Calculations on Cr₅HfP₃ (space group P2₁/m, monoclinic) with r2SCAN yield a resistivity times mean free path along worst axis of 55.4 ×10⁻¹⁶ Ω m².
Calculations on Pt₅TiP (space group P4/mmm, tetragonal) with r2SCAN yield a nearest neighbours (Pt–P) of 2.45 Å and a nearest neighbours (Ti–Pt) of 2.78 Å.
With r2SCAN+rVV10, we obtain for C₆H₂Cl₂INO₂ (space group Pnma, orthorhombic) a quadrupole coupling size (N) of 1.12 MHz, a highest NQR line (N) of 0.901 MHz, a field gradient Vzz (I) of 125 ×10²¹ V/m², a field gradient's asymmetry (I) of 0.11, a quadrupole coupling size (I) of 2082 MHz and a highest NQR line (I) of 623 MHz.
Calculations on Al₈Au₄LaSi (space group P4mm, tetragonal) with r2SCAN yield a bulk modulus of 112 GPa.
Calculations on AlPd₂Mg₂ (space group Immm, orthorhombic) with r2SCAN yield a field gradient Vzz (Mg) of -1.10 ×10²¹ V/m², a field gradient's asymmetry (Mg) of 0.45, a quadrupole coupling size (Mg) of 5.28 MHz, a highest NQR line (Mg) of 1.53 MHz, a field gradient Vzz (Pd) of -11.8 ×10²¹ V/m² and a field gradient's asymmetry (Pd) of 0.17.
With r2SCAN, we obtain for Zr₃SiC (space group Cmcm, orthorhombic) (remark: metallic, and in good metals electrons carry most of the heat) an electronic thermal conductivity by Wiedemann Franz at 300 K of 23 W/(m K), a bulk over shear modulus of 1.60, a longitudinal sound speed of 6.88 km/s, a transverse sound speed of 4.01 km/s, a mean sound speed of 4.45 km/s, a Debye temperature of 513 K and a minimum lattice thermal conductivity of 1.2 W/(m K).
Calculations on Sc₆BiO₁₂ (space group R3̄, rhombohedral) with r2SCAN yield a states at Fermi level with spin-orbit coupling of 0.39 per eV per atom.
Calculations on CeRh2Ge2 (space group I4/mmm) with r2SCAN yield a hydrostatic bulk modulus of 120 GPa.
With r2SCAN+rVV10, we obtain for NpPb₃Na₂Se₆ (space group C2/m, monoclinic) a sizes of spin moments (with spin-orbit coupling, Np) of 2.92 μB.
Calculations on La₂CaTe₃ (space group Immm, orthorhombic) with r2SCAN+rVV10 yield a quadrupole coupling size (La) of 3.36 MHz and a highest NQR line (La) of 0.684 MHz.
With r2SCAN, we obtain for CrNb₂Si₂ (space group P4/mbm, tetragonal) a magnetic moment of 0.48 μB/atom.
Calculations on NbY₃O₇ (space group P1̄, triclinic) with r2SCAN yield a formation energy of -3.64 eV/atom.
With r2SCAN, we obtain for Ni₁₀ZrCa (space group Pmmm, orthorhombic) a resistivity times mean free path along worst axis of 15.3 ×10⁻¹⁶ Ω m² and a spin polarisation of current of 9 %.
With r2SCAN + SOC, we obtain for Zn₂BaRb₃F₉ (space group P3̄m1, trigonal) a valence spin splitting of 0.00 meV, a valence spin splitting coefficient α of 0.00 eV Å, a conduction spin splitting of 0.00 meV and a conduction spin splitting coefficient α of 0.00 eV Å.
Calculations on AlLa₆Ge₂ (space group Immm, orthorhombic) with r2SCAN yield a states at the Fermi level of 0.62 per eV per atom.
With r2SCAN+U, we obtain for Sr21Co14O43 (space group P-1) an electrons per atom (filled shells, Co 3d) of 6.8, a band centre from the valence band top (filled shells, Co 3d) of -4.72 eV, an electrons per atom (filled shells, O 2p) of 5.2 and a band centre from the valence band top (filled shells, O 2p) of -2.36 eV.